[binary-encounter-Bethe (BEB) theory on G0W0 levels//ωB97X-D3(BJ)] gaseous HfI4, name: hafnium tetraiodide (remark: not checked against measurements): maximum total electron ionization cross section σ_max = 26.3 Å², electron energy at the peak of the ionisation cross section = 54 eV
[LAK ΔSCF on r2SCAN geometries] amorphous In-Ga-Zn-O (In:Ga:Zn = 3:1:1), In atom (with a share of the trapped electrons; neighbours O at 2.15, 2.17, 2.20, 2.21 and 2.39 Å; nearest metal In at 2.87 Å; 6.51 Å from the defect) at interstitial H (charge -1; as a hydroxyl; nearest metals Ga at 2.4 Å, Ga at 2.4 Å, In at 3.0 Å, In at 3.0 Å and Zn at 3.3 Å) (remark: not checked against measurements; a learned potential made the glass; metals trap two of the electrons, and in HSE06 such forms are almost never as stable as charge +1; includes a lasting rearrangement of the glass; without the cell's charged background, about 0.2 eV higher per unit of positive charge): XPS chemical shift ΔE_b of the In 3d level relative to its mean in the defect-free film = -0.37 eV
[r2SCAN+rVV10 on rescaled r2SCAN geometries] Ni₂Si (space group Pnma), Bᵢ center, most stable configuration, B chemical potential from B₂H₆ (reactant) and H₂ (product) (remark: not checked against measurements): E_sol (no ZPE) = 2.21 eV, energy of dissolution (r2SCAN ZPVE included) = 1.89 eV
[HSE06 on r2SCAN geometries] amorphous In-Ga mixed oxide with a molar In-to-Ga ratio of 1:5, O atom (bonded to 3 Ga; 2.83 Å from the defect) at interstitial H (charge -1; as a hydroxyl; nearest metals Ga at 2.2 Å, Ga at 2.3 Å, In at 2.7 Å, Ga at 3.3 Å and Ga at 3.6 Å) (remark: such values missed their lab check; a learned potential made the glass; the structure isn't a minimum in HSE06; it may ionize in a larger cell; metals trap two of the electrons, and in HSE06 such forms are almost never as stable as charge +1): ¹⁷O quadrupole coupling C_Q (eQV_zz/h) = 6.35 MHz
[CCSD(T)//ωB97X-D3(BJ)] Cl atom elimination from TaCl₅(NH₃) upon gas-phase electron capture to leave the TaCl₄(NH₃)⁻ anion (remark: not checked against measurements): thermochemical threshold at 0 K = 2.18 eV
[r2SCAN on r2SCAN+rVV10 geometries] dimerized Si(100) (2×1) with a monolayer of H, one on each dimer atom, Sb atom (in C4H12N2Sb; bonded to 2 N, and to Si of the surface) of the adsorbed product of the step Si-H* + Sb(NMe2)3 → Si-Sb(NMe2)2* + HNMe2, 0.85 nm⁻² coverage (remark: the product may have lower forms; less sure, as electrons probably drifted into a level that the hole pulls down): net Bader charge of the core-ionized antimony atom, core-hole charge included = 1.07 e, core-hole-induced increase in the adsorbate's Bader electron count (overestimates CT) = 0.61
[PBEsol ΔSCF on r2SCAN+rVV10 geometries] hexagonal La₂O₃(0001) hydroxylated to 10.0 OH groups/nm², surface O atom (bonded to 2 La, and to Zr of the adsorbate; 0.2 Å below the adsorbate-free surface's top heavy atom; one of 2 alike) beside the adsorbed product of the step O-H* + O-Zr(NEtMe)3* → (O)2Zr(NEtMe)2* + HNEtMe (earlier: Zr(NEtMe)4 binds at O-H and loses NEtMe as HNEtMe), 0.83 nm⁻² coverage (remark: its lab check passed, but had no case like this; one of several forms of this termination; the surface is metastable, as it has a lower form; the substrate's O line converged slowly; the product may have lower forms; a little less sure, as it converged slowly): O 1s CLS relative to the substrate component = 0.28 eV
[r2SCAN+rVV10] β-Si₃N₄(101̄0) with 4.5 NH₂/nm² and 4.5 NH/nm², band of the bend of NH bonded to Hf and Si (one mode per cell) at the reacting site after the step N-H* + HfCl4 → N-HfCl3* + HCl, in-plane cell area of 1.3 nm² (remark: the product may have lower forms): fraction of the band's vibrational character from the assigned motion = 74 %
[HISS + one-dimensional multiphonon theory with HSE06 coupling] β-Ga₂O₃, Ca_Ga-V_Ga complex, 4-fold O-coordinated Ga site (mean distance 1.84 Å) and 6-fold O-coordinated Ga site (mean distance 2.00 Å), total magnetic moment 2 μB for q = 0 and 1 μB for q = -1 (remark: the same atoms are lower as another defect; the host also self-traps holes; from an extrapolated curve; depends on where the coupling is taken; such values missed their lab check badly, and real capture can be far faster): direct NMP hole capture cross section, 300 K, charge state -1 = 1.8e-15 cm²
[PW6B95-D3(BJ)//ωB97X-D3(BJ) (ωB97X-V for some structures)] homogeneous gas reaction in which Co(CH₂CHCH₂)(CO)₃ and AlH(CH₃)₂ swap ligands to yield CoH(CO)₃ and Al(CH₂CHCH₂)(CH₃)₂ (remark: not checked against measurements; the saddle lies below the separated products): enthalpy of the singlet transition state relative to the separated reactants at 298 K = 34.3 kJ mol⁻¹
[PBEsol] a single Ni adatom on Ru(0001) under 3% of biaxial compression (remark: not checked against measurements): hopping barrier along the easiest diffusion direction = 0.206 eV
[r2SCAN-D4/SMD//B3LYP-D4 with no outer waters] aqueous conversion of [Bi(C2O4)(OH)(H2O)3] (pentagonal pyramidal, singlet, ligand bound by 2 carboxyl O) to [Bi(C2O4)(OH)(H2O)2] (square pyramidal, singlet, ligand bound by 2 carboxyl O), balanced by liquid water; ligand, in any protonation state: oxalate (remark: not checked against measurements): standard ΔG at 25 °C = -2.0 kJ mol⁻¹